Computed values

Task: estimate the LAK on r2SCAN geometries result for a Ga atom (bonded to 4 O at 1.80 to 1.94 Å) in low-density a-InGaZnO4 (ρ = 4.75 g/cm³) (no defects, quench #2) (remark: such values missed their lab check; a learned potential made the glass).
Answer: ⁷¹Ga C_Q -19.3 MHz